DFT results

- Ga4 Sb2 Sn1 Te1 (I4̄2m), temperature: 600, carriers: electrons, doping: 19: DFT (r2SCAN) 1/τ_POP (electrons, pure crystal, 600 K) 7.5 per ps, deformation potential constant E1 for electrons 8.1 eV, optical dielectric constant (AMSET input) 15.6